With PBE, we obtain for Fe₂CoNi in P4/mmm, tetragonal a density of states within about 0.4 eV of the Fermi energy of 1.039 states/eV per atom, a DOS spin polarization near EF of -64.32 % and a max. atomic spin moment ms of 2.655 μ_B. With PBE, we obtain for a neutral Mg interstitial in BaMg4Si3 in P4/mmm (32-atom cell) a density of states within about 0.4 eV of the Fermi energy of 0.224 states/eV per atom. Calculations on Sn substituting for Bi (site 6 of 8) in Bi8TeSe3 in P3m1 (1 in 32) with PBE+D3(BJ) yield a density of states within about 0.4 eV of the Fermi energy of 0.448 states/eV per atom. With PBEsol, we obtain for a neutral Hf vacancy (next to 1 S, 3 Se and 2 Te) in a sheet of Hf3S2Se2Te2 (27-atom cell) a density of states within about 0.4 eV of the Fermi energy of 0.259 states/eV per atom.